Simulation summary

MgZnBi4O12 in Pm by DFT (PBE) (remark: doubtful: it includes the strain energy of another functional's geometry) → energy of mixing from MgBi2O6 and ZnBi2O6 in the Pmn21 structure 0.019 meV/atom